First-principles data

TaMnPd6 (P4/mmm) by r2SCAN meta-GGA → nearest neighbours (Pd–Pd) 2.74 Å, nearest neighbours (Ta–Pd) 2.74 Å, nearest neighbours (Mn–Pd) 2.77 Å
Mn3FePt12 intermetallic (#123) by r2SCAN meta-GGA → nearest neighbours (Fe–Pt) 2.74 Å, nearest neighbours (Pt–Pt) 2.74 Å, nearest neighbours (Mn–Pt) 2.76 Å
C12H16NiS8 (#1) by r²SCAN+rVV10 → nearest neighbours (C–H) 1.09 Å, nearest neighbours (C–C) 1.39 Å, nearest neighbours (C–S) 1.71 Å, nearest neighbours (Ni–S) 2.12 Å
Co5Zn intermetallic (#189) by r2SCAN meta-GGA → nearest neighbours (Co–Co) 2.48 Å, nearest neighbours (Co–Zn) 2.49 Å
BaIrGa6 intermetallic (#123) by r2SCAN meta-GGA → nearest neighbours (Ga–Ga) 2.57 Å, nearest neighbours (Ir–Ga) 2.58 Å, nearest neighbours (Ba–Ga) 3.36 Å
NiRuAs4 (P2/m) by r2SCAN meta-GGA → nearest neighbours (Ni–As) 2.37 Å, nearest neighbours (Ru–As) 2.45 Å
sodium copper nickel fluoride (NaCuNi2F8) (#65) by r²SCAN+U → nearest neighbours (Cu–F) 1.89 Å, nearest neighbours (Ni–F) 1.97 Å, nearest neighbours (Na–F) 2.13 Å
MgZr3O (Cmcm) by r2SCAN meta-GGA → nearest neighbours (Zr–O) 2.23 Å, nearest neighbours (Mg–Zr) 2.97 Å
K2Li2ZrSe4 (C2/m) by r2SCAN meta-GGA → nearest neighbours (Li–Se) 2.47 Å, nearest neighbours (Zr–Se) 2.72 Å, nearest neighbours (K–Se) 3.34 Å
Hf2Co3Ru intermetallic (#166) by r2SCAN meta-GGA → nearest neighbours (Co–Co) 2.44 Å, nearest neighbours (Co–Ru) 2.52 Å, nearest neighbours (Hf–Ru) 2.88 Å
Ti2RhGa3 intermetallic (#194) by r2SCAN meta-GGA → nearest neighbours (Rh–Ga) 2.48 Å, nearest neighbours (Ga–Ga) 2.55 Å, nearest neighbours (Ti–Ti) 2.72 Å
BaMg11Au intermetallic (#12) by r2SCAN meta-GGA → nearest neighbours (Mg–Au) 2.84 Å, nearest neighbours (Mg–Mg) 2.88 Å, nearest neighbours (Ba–Mg) 3.68 Å
C2H4O6P2Sn2 (P21/c) by r²SCAN+rVV10 → nearest neighbours (H–C) 1.10 Å, nearest neighbours (P–O) 1.53 Å, nearest neighbours (Sn–O) 2.11 Å
CrNi2Ir intermetallic (#119) by r2SCAN meta-GGA → nearest neighbours (Cr–Ni) 2.56 Å, nearest neighbours (Ni–Ir) 2.56 Å
SrPtP2O7 (Imma) by r2SCAN meta-GGA → nearest neighbours (P–O) 1.48 Å, nearest neighbours (Pt–O) 2.04 Å, nearest neighbours (Sr–O) 2.46 Å
cesium barium cerium fluoride (Cs2BaCeF8) (#119) by r2SCAN meta-GGA → nearest neighbours (Ce–F) 2.30 Å, nearest neighbours (Ba–F) 2.73 Å, nearest neighbours (Cs–F) 2.90 Å
Pa4VO10 (R-3m) by r2SCAN meta-GGA → nearest neighbours (V–O) 2.07 Å, nearest neighbours (Pa–O) 2.10 Å
calcium lanthanum bismuth telluride (CaLaBiTe) (#160) by r²SCAN+rVV10 → nearest neighbours (Ca–Bi) 3.22 Å, nearest neighbours (La–Bi) 3.23 Å, nearest neighbours (Ca–Te) 3.26 Å
CoTcO4Cl (#2) by r²SCAN+U+rVV10 → nearest neighbours (Tc–O) 1.68 Å, nearest neighbours (Co–O) 2.05 Å, nearest neighbours (Co–Cl) 2.34 Å
strontium tantalum fluoride (SrTa2F11) (#72) by r2SCAN meta-GGA → nearest neighbours (Ta–F) 1.94 Å, nearest neighbours (Sr–F) 2.47 Å
ordered Cs0.75K0.25F (#65) by r2SCAN meta-GGA → nearest neighbours (K–F) 2.78 Å, nearest neighbours (Cs–F) 2.93 Å
Mg3Zr13 intermetallic (#38) by r2SCAN meta-GGA → nearest neighbours (Mg–Mg) 3.04 Å, nearest neighbours (Mg–Zr) 3.07 Å, nearest neighbours (Zr–Zr) 3.09 Å
Ga4GeSb2Se (#121) by r²SCAN+rVV10 → nearest neighbours (Ga–Ge) 2.45 Å, nearest neighbours (Ga–Se) 2.59 Å, nearest neighbours (Ga–Sb) 2.61 Å
La6SiSe2S3 (#12) by r²SCAN+rVV10 → nearest neighbours (La–S) 2.92 Å, nearest neighbours (La–Si) 2.98 Å, nearest neighbours (La–Se) 3.05 Å
Pb2TeO6 (#163) by r2SCAN meta-GGA → nearest neighbours (Te–O) 1.94 Å, nearest neighbours (Pb–O) 2.18 Å
Mg5Hg3 (P63/mcm) by r2SCAN meta-GGA → nearest neighbours (Mg–Hg) 2.80 Å
Mn2Zn5 intermetallic (#15) by r2SCAN meta-GGA → nearest neighbours (Zn–Zn) 2.64 Å, nearest neighbours (Mn–Zn) 2.68 Å
Y3Au intermetallic (#62) by r2SCAN meta-GGA → nearest neighbours (Y–Au) 2.92 Å
Rb4As2S5 (#8) by r²SCAN+rVV10 → nearest neighbours (As–S) 2.22 Å, nearest neighbours (Rb–S) 3.22 Å
MnWMoO6 (Pc) by r²SCAN+U → nearest neighbours (W–O) 1.88 Å, nearest neighbours (Mo–O) 1.97 Å, nearest neighbours (Mn–O) 2.10 Å
vanadium ruthenium phosphide (VRu3P2) (#26) by r2SCAN meta-GGA → nearest neighbours (Ru–P) 2.25 Å, nearest neighbours (V–P) 2.43 Å
copper manganese titanium selenide (Cu2MnTi3Se8) (#166) by r2SCAN meta-GGA → nearest neighbours (Cu–Se) 2.37 Å, nearest neighbours (Ti–Se) 2.56 Å, nearest neighbours (Mn–Se) 2.60 Å